DFT results

With DFT (r2SCAN), we obtain for MnFeSe2 in P-4m2 a ΔEf of -0.6 eV atom⁻¹.
Calculations on CrVO3 in R-3 with r2SCAN+U yield a ΔEf of -2.4 eV atom⁻¹.
Calculations on hP16-WB3 in P63/mmc with DFT (r2SCAN) yield a ΔEf of -0.3 eV atom⁻¹.
Calculations on NaMoN2 in R3m with DFT (r2SCAN) yield a ΔEf of -0.5 eV atom⁻¹.